DFT results

r²SCAN gives Cs2WO2F4 (space group No. 15) a ρ of 5.37 g cm⁻³, a signed distance to the hull of all other phases (positive above) of -74 meV atom⁻¹ and an atomisation energy per atom of 4.96 eV per atom. r²SCAN+rVV10 predicts that the (100) surface of Ag3CuSi2Te6 (space group P1) has a surface energy per unit area of 0.4 J m⁻². TASK predicts that InSI (space group No. 160) has a calculated E_gap of 2.3 eV. HSE06 predicts that Pb2TiGeO6 (space group No. 225) has a magnetic moment per atom of 0.0 μB per atom.